Simulation summary

| Crystal | Symmetry | System | Theory | Result |
|---|---|---|---|---|
| orthorhombic Ba2BiInS5 | Cmc21, orthorhombic | - | HSE06 hybrid DFT | theoretical smallest direct gap 2.856 eV |
| NaLi3Au4Br8 | R-3m | +1.2% biaxial strain in the (0001) plane | HSE06 hybrid DFT | theoretical smallest direct gap 4.057 eV; energy relative to the unstrained cell 0.380 meV/atom; mean in-plane stress, positive in tension 0.222 GPa |
| SiH4 | I-43m | -0.8% biaxial strain in the (111) plane | revPBE0 | theoretical smallest direct gap 9.204 eV |
| monoclinic Al4GaInP2Sb4 | Cm, monoclinic | - | revM11 | theoretical smallest direct gap 5.544 eV |
| tetragonal F2Sr | P4/nmm, tetragonal | - | HISS | theoretical smallest direct gap 9.929 eV |
| ZrMnIrGe | F-43m | - | HISS | theoretical smallest direct gap 2.196 eV; hole mass (harmonic mean over directions) 0.275 m_e; shear modulus (Hill average) 118.4 GPa; Young's modulus (Hill average) 301.3 GPa; elastic constant C11 363.1 GPa; elastic constant C12 149.1 GPa |
| C17H22B10 | P-1 | - | r2SCAN+D3(BJ) | theoretical smallest direct gap 2.205 eV |
| Mg3CdZn2S6 | Cm | - | GW (G₀W₀@r2SCAN) | theoretical smallest direct gap 4.051 eV |